DFT results

IrLa4Te3 (P2/c) / r²SCAN+rVV10 / average Bader volume of La: 24.0 Å^3 / average Bader volume of Ir: 36.7 Å^3 / average Bader volume of Te: 43.4 Å^3
C18H26K2N2O4S4 (P-1) / r²SCAN+rVV10 / average Bader volume of K: 20.4 Å^3 / average Bader volume of C: 10.1 Å^3 / average Bader volume of O: 20.5 Å^3 / average Bader volume of N: 10.2 Å^3 / average Bader volume of H: 4.8 Å^3 / average Bader volume of S: 30.3 Å^3
AuBa6Ir2 (P-31m) / r2SCAN / average Bader volume of Ba: 41.1 Å^3 / average Bader volume of Ir: 44.7 Å^3 / average Bader volume of Au: 53.5 Å^3
Ca2Ge (Pnma) / r2SCAN / average Bader volume of Ca: 16.4 Å^3 / average Bader volume of Ge: 50.6 Å^3
Cu2AsF6 (C2/c) / r²SCAN+U+rVV10 / average Bader volume of Cu: 10.8 Å^3 / average Bader volume of As: 14.3 Å^3 / average Bader volume of F: 13.8 Å^3
Bi2Mg4RbSb (P4/mmm) / r²SCAN+rVV10 / average Bader volume of Rb: 31.8 Å^3 / average Bader volume of Mg: 8.2 Å^3 / average Bader volume of Bi: 64.6 Å^3 / average Bader volume of Sb: 58.0 Å^3
Co2Ni15Sc2 (R-3m) / r2SCAN / average Bader volume of Sc: 10.7 Å^3 / average Bader volume of Co: 11.5 Å^3 / average Bader volume of Ni: 12.0 Å^3
LiTl(CO3)2 (R-3) / r2SCAN / average Bader volume of Li: 3.1 Å^3 / average Bader volume of Tl: 15.3 Å^3 / average Bader volume of C: 3.0 Å^3 / average Bader volume of O: 13.2 Å^3
Ce2Na2S6U (C2/m) / r²SCAN+rVV10 / average Bader volume of Na: 9.5 Å^3 / average Bader volume of Ce: 20.4 Å^3 / average Bader volume of U: 19.8 Å^3 / average Bader volume of S: 34.3 Å^3
Ba9Ca2Sr4 (P-3m1) / r2SCAN / average Bader volume of Ba: 57.0 Å^3 / average Bader volume of Sr: 60.6 Å^3 / average Bader volume of Ca: 78.4 Å^3
CuRh9W2 (P4/mmm) / r2SCAN / average Bader volume of W: 12.8 Å^3 / average Bader volume of Rh: 14.4 Å^3 / average Bader volume of Cu: 10.9 Å^3
Br6KLaRb2 (P2_1/c) / r²SCAN+rVV10 / average Bader volume of Rb: 29.8 Å^3 / average Bader volume of K: 21.4 Å^3 / average Bader volume of La: 21.5 Å^3 / average Bader volume of Br: 45.9 Å^3